{"compound": "Mo4SnPb3O16", "space_group": "R3", "method": "DFT (PBEsol)", "mean electronic dielectric constant ε_∞": 4.561, "polarization-averaged long-wavelength refractive index": 2.135, "Δn (n_e − n_o)": -0.027}
{"compound": "TaW4N5", "space_group": "Amm2", "method": "OFR2", "mean atomic volume [A^3/atom]": 10}